DFT results

compound & space group & method & lowest zone-centre optic mode frequency (negative when imaginary) [cm^-1] \\
\hline
IrNiSi₂ & Pm & MACE-MPA-0 (machine-learned potential) & 83.49 \\